According to EV93, tetragonal In1 Y2 Zn1(1 1 0) [No. 123] (7.6 Å thick layer) has a density of electronic states g(E) within roughly 0.2 eV on either side of the Fermi level of 0.871 states/eV per atom.